Simulation summary

With DFT-r2SCAN, we obtain for the fcc Ir(111) / 1 atomic plane of bcc W(110) / fcc Ir(111) junction (stacking sequence from the bottom, 15:14:15 surface-cell match, coherency strain at most 1.8%, relative azimuthal rotation of close-packed rows between neighbours 11° then 11°, twin relationship between the leads) (remark: an idealized interface; a layer is distorted or partly rebuilt) a net charge per unit area of the bottom Ir from Bader analysis of -5.9 e/nm², a net areal charge of the W from Bader (QTAIM) partitioning of 11.7 e/nm² and a net charge per unit area of the top Ir from Bader analysis of -5.9 e/nm².